We ran DFT (r2SCAN) on Ga15MoN16 (Cm) and found that its net magnetization is 0.09 Bohr magnetons per atom.

We ran hybrid DFT (HSE06) on Cs4TlPb2SbF12 (R-3) and found that its net magnetization is 0.00 Bohr magnetons per atom.